Calculations on an O vacancy holding one H (charge 0; with one electron trapped on metals) in amorphous In-Ga-Zn oxide (In:Ga:Zn = 1:2:1) with r2SCAN meta-GGA (remark: not checked against measurements; a learned potential made the glass; such forms are almost never the stable ones; some sites may ionize in a larger cell; some sites have a separate and much higher structure than the next lower charge's) yield a standard deviation of the whole ESR pattern from In, Ga and H hyperfine splittings (mean over 21 sites) of 307.3 mT, a standard deviation of the whole ESR pattern from In, Ga and H hyperfine splittings (lowest of 21 sites) of 58.0 mT, a standard deviation of the whole ESR pattern from In, Ga and H hyperfine splittings (highest of 21 sites) of 832.0 mT and a scatter (1σ) of the standard deviation of the whole ESR pattern from In, Ga and H hyperfine splittings (over 21 sites) of 232.8 mT.
With r2SCAN with semicore states, we obtain for an O atom (bonded to 4 In at 2.14 to 2.43 Å) in a-InZnO (In:Zn = 5:1) (pristine, quenched model 7) (remark: such values missed their lab check; a learned potential made the glass) a quadrupole coupling C_Q of ¹⁷O of -2.68 MHz.